We ran r²SCAN on an O atom (bonded to 2 In and 1 Ga; 3.26 Å from the defect) at an O vacancy holding one H (charge +1; as H on metal; the missing O was bonded to 1 In and 2 Ga; nearest metals Ga at 1.9 Å, In at 2.3 Å, Ga at 2.5 Å, Ga at 2.8 Å and Ga at 3.5 Å) in indium gallium oxide (amorphous, 1 In per 2 Ga) (remark: not checked against measurements; a learned potential made the glass; without the cell's charged background, about 0.2 eV higher per unit of positive charge; with the core hole its sign may differ) and found that its initial-state O 1s core-level shift (CLS) from the mean O binding energy in the defect-free film is -0.37 eV and its O 1s binding energy shift in the initial-state approximation, relative to the same atom without the defect is 0.11 eV.

We ran optB88-vdW on rev-vdW-DF2 geometries on an ordered monolayer of the alkene C20H40 (C-H* + R-CH=CH2 → C-CH2CH2R*, R = octadecyl) on diamond(111):H at full coverage (one H per topmost C atom) (remark: not checked against measurements; a small difference, which magnifies errors) and found that its reaction energy per additional molecule as coverage goes from 3.65 to 4.56 nm⁻² (negative if favourable) is -3.2 eV and its reaction energy per additional molecule as coverage goes from 4.56 to 5.21 nm⁻² (negative if favourable) is -2.3 eV.

When acidic hydrolytic cleavage of the Sn-O bond joining SnF3 and OSi(OH)3 by H3O⁺ in aqueous solution, as a cluster model of tin silicate (3 further explicit waters, etchant at 1 mol/L, hydrolysis) is calculated with B3LYP-D4/C-PCM (remark: this method missed its lab check; the metal has fewer neighbors than in many solids, so may react far more easily than its film; the metal may hold too few waters; ωB97M-V's barriers on metals are below measured ones; forms with a further bridge, which can be much lower, were left out), the Gibbs free energy increase at 25 °C between the two points that define the ωB97M-V barrier is 65.2 kJ/mol.

We ran RPBE//rev-vdW-DF2 on the reaction CH2OH* → CH2* + OH* on Co/Si-terminated CoSi2(110) (remark: not checked against measurements) and found that its ΔE_rxn (species adsorbed separately) is -1.41 eV.

When an O atom (bonded to Si of the surface; accepting an H bond from N) of reacted O3 (split into OH (with H from the slab, on Si), O (on Si) and O (on N)) on β-Si3N4(0001) with 6.0 Si-H and 6.0 NH per nm² (coverage 0.67 per nm²) is calculated with r2SCAN ΔSCF on r2SCAN+rVV10 geometries (remark: its lab check passed, but had no case like this; other products may be lower; less sure, as electrons probably drifted into a level that the hole pulls down), the O 1s BE (vs. E_vac of the adsorbate-free surface, one-point calibration to experiment) is 533.30 eV.

When a germanium dangling bond with three silicon neighbors near the interface between SiO2 and relaxed Si0.75Ge0.25(001) (0.5 Å into the Si0.75Ge0.25 from interface 2, total charge 0, reaction: Ge• + NH3 → Ge-NH2 + H) is calculated with HSE06 (remark: one path at one site in one model; the bonds that change differ from those named; the released atom ends up bonded, not free; an end point may not be fully relaxed; the products have a lower arrangement; not checked against measurements), the reverse reaction barrier is 0.40 eV.

We ran ωB97X-D3(BJ) on the gas-phase protonolysis TS for Ga(C2H5)3 + CH3CH2OH → Ga(CH3CH2O)(C2H5)2 + C2H6 (singlet path) and found that its modulus of the imaginary frequency ω‡ is 1383 cm⁻¹, its length of the extra gallium-hydrogen bond connecting the two reaction partners is 1.85 Å, its Mayer bond order of the additional Ga–H bond between the two reactants is 0.12 and its Hirshfeld partial charge summed over the first reactant's atoms is 0.04 e.

We ran harmonic transition-state theory on rev-vdW-DF2 on CF3(ads) → CF2(ads) + F(ads) on the Pt(111) surface (remark: this method missed its lab check on barriers) and found that its log₁₀ of the forward rate constant k_f (s⁻¹) at 200 °C is 4.3, its log₁₀ of the forward rate constant k_f (s⁻¹) at 300 °C is 5.8, its log₁₀ of the forward rate constant k_f (s⁻¹) at 400 °C is 6.8 and its base-10 logarithm of the per-site reverse rate constant in s⁻¹ at 300 °C and unit coverages is 11.2.

We ran HSE06 on a pair made of a nitrogen dopant on an oxygen site and a tantalum dopant on a zirconium site in monoclinic zirconia (space group P2_1/c, #14) (charge -1, spin 1/2, on the O site with 4 Zr at a mean 2.21 Å, about C1 symmetry, nucleus: Zr with 7 O at 2.05 to 2.29 Å, 3.48 Å from the atom with the most spin) (remark: not checked against measurements) and found that its ⁹¹Zr nuclear quadrupole coupling constant (NQCC) is -21.1 MHz and its quadrupole asymmetry parameter is 0.22.

When a pair made of a carbon dopant on an oxygen site and an oxygen vacancy in o-hafnium oxide (space group Pca2_1, #29) (charge +3, spin 1/2, on the O site with 3 Hf at a mean 2.10 Å and the O site with 4 Hf at a mean 2.18 Å, about C1 symmetry, nucleus: O with 4 Hf at 2.12 to 2.32 Å, 2.77 Å from the atom with the most spin) is calculated with HSE06 (remark: the electron may be partly the host's own), the oxygen-17 hyperfine interaction tensor eigenvalue closest to zero is -9.42 MHz, the intermediate-magnitude principal value of the ¹⁷O hyperfine tensor is -9.52 MHz, the ¹⁷O HFC principal value A_ii (greatest in magnitude) is -24.1 MHz and the A_iso^core(¹⁷O) is 3.60 MHz.

When an O atom (bonded to 4 In at 2.07 to 2.40 Å) in indium zinc oxide (amorphous, 2 In per 1 Zn) (defect-free, quenched sample 5) is calculated with r2SCAN with semicore states (remark: such values missed their lab check; a learned potential made the glass), the electric quadrupole coupling constant C_Q of the O-17 nucleus is -3.57 MHz.

We ran LAK with a full core hole on r2SCAN geometries on an O atom (neighbours Ga at 1.90 Å (which has 5 O), Zn at 1.91 Å (5 O), Zn at 1.92 Å (4 O)) in amorphous In-Ga-Zn oxide (In:Ga:Zn = 2:1:3) (defect-free, quenched sample 2, 1 eV broadening, energy scale calibrated to ZnO's measured peak) (remark: such values missed their lab check; a learned potential made the glass) and found that its O K-edge XANES onset energy at σ = 0.25 Mb is 531.82 eV, its O K-edge absorption centroid position in the 528–548 eV window is 538.93 eV, its energy position of peak 1 of 2 in the O K-edge X-ray absorption near-edge structure is 534.0 eV and its O K-edge absorption peak energy (2nd of 2 peaks) is 539.7 eV.

When the decomposition of surface-bound CH3OH to surface-bound CH3O and H on Mo(321) with 3.6 coadsorbed N(CH3)2 per nm² (1.11 nm² cell) is calculated with rev-vdW-DF2 (remark: this method missed its lab check on clean surfaces' barriers; any barrier to entering the layer is left out), the transition-state energy referenced to the vapor-phase reactant is -0.16 eV.

We ran RPBE//r2SCAN+rVV10 on the reaction S-H* + Si2Cl6 → S-Si(SiCl3)Cl2* + HCl (first ligand exchange; SiCl3 = trichlorosilyl) on zinc-blende ZnS(110) with 2/3 ML molecular H2S and 1/3 ML dissociated H2S (SH + H), ML counted per top Zn (1.22 nm² cell) (remark: r2SCAN+rVV10 missed its lab check on barriers; the reference surface relaxed to a lower form) and found that its ΔE‡ (from the adsorbed state) is 0.95 eV, its TS energy vs. separated reactants is 1.43 eV, its ΔE‡_rev (adsorbed products) is 0.61 eV and its ΔE‡_overall, largest rise from any state to a subsequent one, desorption step included is 1.43 eV.

We ran HSE06 on r2SCAN geometries on an O atom (neighbours Ga at 1.90 Å (which has 3 O), In at 2.16 Å (6 O), In at 2.20 Å (5 O); 4.43 Å from the defect) at an O vacancy holding one H (charge 0; as H on metal; the missing O was bonded to 1 In and 2 Ga; nearest metals Ga at 1.8 Å, In at 2.1 Å, Ga at 2.8 Å, In at 3.5 Å and Ga at 3.7 Å) in indium gallium oxide (amorphous, 1 In per 1 Ga) (remark: not checked against measurements; a learned potential made the glass; it may ionize in a larger cell; this form is never the stable one in HSE06) and found that its ¹⁷O isotropic hyperfine coupling constant is -67.0 MHz, its oxygen-17 principal hyperfine parameter A of smallest magnitude is -54.7 MHz, its intermediate-magnitude principal value of the ¹⁷O hyperfine tensor is -55.4 MHz and its principal ¹⁷O HFCC (largest in magnitude) is -91.0 MHz.

When gaseous MoOClBr (name: bromochlorooxomolybdenum) is calculated with binary-encounter-Bethe (BEB) theory on G0W0 levels//ωB97X-D3(BJ) (remark: not checked against measurements), the Maxwellian electron-impact ionization rate coefficient at T_e = 2 eV is 3.3e-16 m³/s, the Maxwellian electron-impact ionization rate coefficient at T_e = 3 eV is 2.9e-15 m³/s, the Maxwellian electron-impact ionization rate coefficient at T_e = 5 eV is 2e-14 m³/s and the Maxwellian electron-impact ionization rate coefficient at T_e = 10 eV is 1e-13 m³/s.